Computed values

glassy O-Al-Mg (28.6 at.% Al and 14.3 at.% Mg, balance O), C in an interstitial position, mean over sites | HSE06 (remark: this method missed its lab check; a learned potential made the glass) | vertical level above valence band (charge 0 to +1) 0.75 eV | vertical level below conduction band (charge 0 to +1) 4.43 eV | vertical level above valence band (charge -1 to 0) 1.64 eV | vertical level below conduction band (charge -1 to 0) 3.53 eV | vertical level above valence band (charge -2 to -1) 2.50 eV | vertical level below conduction band (charge -2 to -1) 2.67 eV